crystal	symmetry	theory	result
LaHfGe	I4/mmm, no. 139	r²SCAN	real part ε_1 of the complex permittivity for 633 nm light 4.5; imaginary part of the dielectric function at 633 nm 17
Ta5VMo4	P4/mmm, no. 123	r²SCAN	worst-axis resistivity scaling figure of merit ρ_0 × λ 15.3 ×10⁻¹⁶ Ω m²
Ca3La2Sn4	P2_1/c, no. 14	r²SCAN	calculated lowest direct energy gap with spin–orbit effects 0.18 eV
K3CeSc2S6	C2/m, no. 12	r2SCAN shifted to the HSE06 gap	calculated optical absorption onset relative to E_g 0.08 eV; direct absorption onset at α = 10 μm⁻¹ 5.28 eV; optical absorption coefficient for vertical transitions at a wavelength of 589 nm 0.00 per μm; ideal PCE at 0.5 μm absorber thickness (direct transitions only) 5.5 %
LaYInGa	P4mm, no. 99	r²SCAN	shortest Y–Ga bond length 3.10 Å; shortest Y–In bond length 3.23 Å; shortest La–Ga bond length 3.30 Å
Ba2Cu2PtO6	R-3m	r2SCAN shifted to the HSE06 gap	refractive index in the long-wavelength limit 2.44; high-frequency relative permittivity 5.96; RI at 589 nm 2.86; birefringence in the long-wavelength limit 0.401; birefringence Δn at 589 nm 0.894; direct absorption onset at α = 1 μm⁻¹ 2.22 eV
ordered K0.4Li0.6I	C2/m, no. 12	r2SCAN+rVV10	ΔE_f -1.5 eV atom⁻¹
MnOsSb2O6	P2_1/c, no. 14	r2SCAN+U	volume 12 A^3/atom
CaYGaGe	Amm2, no. 38	r²SCAN	real part ε_1 of the complex permittivity for 633 nm light 4.1; imaginary part of the dielectric function at 633 nm 15
CaCoRhB2	I-4m2	r²SCAN	elastic stiffness C11 274 GPa; elastic stiffness C12 94.8 GPa; elastic stiffness C13 32.9 GPa; elastic stiffness C33 127 GPa; elastic stiffness C44 46.5 GPa; elastic stiffness C66 146 GPa
CaMg2Zn10	Fmmm, no. 69	r²SCAN	reflectivity (450 nm) 75 %; reflectivity (550 nm) 77 %; reflectivity (633 nm) 78 %; reflectivity (650 nm) 78 %
Bi2MgMnS4Cl2	C2/m, no. 12	HSE06	calculated energy gap 2.5 eV
W3MoTe4Se4	P3m1, no. 156	r2SCAN+rVV10	5p-projected electron count per Te site in the occupied bands 4.1; occupied Te 5p band centre relative to the VBM -3.27 eV; 4p-projected electron count per Se site in the occupied bands 4.3; occupied Se 4p band centre relative to the VBM -4.00 eV
Hg2PCl2	C2/m, no. 12	r2SCAN+rVV10 shifted to the HSE06 gap	direct absorption onset at α = 1 μm⁻¹ 3.30 eV; calculated optical absorption onset relative to E_g 0.74 eV; direct absorption onset at α = 10 μm⁻¹ 3.58 eV; optical absorption coefficient for vertical transitions at a wavelength of 589 nm 0.00 per μm; ideal PCE at 0.5 μm absorber thickness (direct transitions only) 1.7 %
BaGdCuTe3	Cmcm, no. 63	r2SCAN+rVV10 shifted to the HSE06 gap	calculated optical absorption onset relative to E_g 0.54 eV; direct absorption onset at α = 10 μm⁻¹ 2.62 eV; optical absorption coefficient for vertical transitions at a wavelength of 589 nm 2.6 per μm; ideal PCE at 0.5 μm absorber thickness (direct transitions only) 18.0 %
TlBeGaBr4	P2_1/m, no. 11	r2SCAN+rVV10	volume 28 A^3/atom